With PBEsol on HSE06 geometries, we obtain for substitutional vanadium in c-Si (charge 0, spin 1/2, about D2d symmetry, nucleus: Si with 4 Si at 2.35 to 2.36 Å, 5.98 Å from the atom with the most spin, mean of 8 alike) (remark: the ground state is unsure; not a gapped ground state in this method; sensitive to the k-mesh) a net spin within the atom's Voronoi cell of -0.003 electrons.

Calculations on Ti on Si's site next to interstitial H in β-Si3N4 (P63/m) (charge 0, spin 1/2, about Cs symmetry, nucleus: Si with 4 N at 1.67 to 1.75 Å, 3.02 Å from the atom with the most spin, mean of 2 alike) with HSE yield a net spin within the atom's Voronoi cell of 0.005 electrons, a N_s↑ − N_s↓ in the atom's PAW sphere of 0.002 electrons and a PAW-sphere p spin population of the atom of 0.003 electrons.

Calculations on the F-vacancy pair (F_C–V_Si) in 4H-SiC (4H polytype, charge +1, spin 1, on the hexagonal site of Si and the quasi-cubic site of C, about Cs symmetry, nucleus: Si with 4 C at 1.82 to 1.90 Å, 1.82 Å from the atom with the most spin) with HSE yield a net spin within the atom's Voronoi cell of 0.015 electrons, a N_s↑ − N_s↓ in the atom's PAW sphere of -0.003 electrons, a PAW-sphere p spin population of the atom of -0.004 electrons and an atomic d spin population ρ_d (PAW sphere) of 0.010 electrons.

Calculations on the As-H pair (As_Si–H_i) in alpha-quartz SiO2 (P3221) (charge -1, spin 1/2, about C1 symmetry, nucleus: Si with 4 O at 1.60 to 1.63 Å, 3.04 Å from the atom with the most spin) with r²SCAN on HSE06 geometries (remark: this charge is never the stable one) yield a net spin within the atom's Voronoi cell of 0.002 electrons.

With HSE, we obtain for Si on Ga's site next to interstitial F in InGaZnO4 (P2/m) (Ga and Zn ordered in rows, charge +1, spin 1/2, about C1 symmetry, nucleus: F with 1 Ga at 1.84 Å and 1 Zn at 1.95 Å, part of the defect, 2.29 Å from the atom with the most spin) (remark: a lower, rearranged state exists) a net spin within the atom's Voronoi cell of 0.032 electrons, a N_s↑ − N_s↓ in the atom's PAW sphere of 0.001 electrons and a PAW-sphere p spin population of the atom of 0.031 electrons.

Calculations on interstitial B in monoclinic HfO2 (P21/c) (charge -2, spin 1/2, about C1 symmetry, nucleus: Hf with 7 O at 2.02 to 2.40 Å and 1 B at 2.66 Å, 2.66 Å from the atom with the most spin) with HSE (remark: this charge is never the stable one) yield a net spin within the atom's Voronoi cell of 0.033 electrons, a N_s↑ − N_s↓ in the atom's PAW sphere of 0.001 electrons, a PAW-sphere p spin population of the atom of 0.001 electrons and an atomic d spin population ρ_d (PAW sphere) of 0.023 electrons.